compound & theory & elastic constant C44 [GPa] & Poisson's ratio (Hill average) & longitudinal speed of sound in a polycrystal [km/s] & transverse speed of sound in a polycrystal [km/s] & elastic Debye temperature [K] \\
\hline
Heusler Rh2CuSn & DFT (PBEsol) & 112.5 & 0.342 & 5.188 & 2.542 & 349.4 \\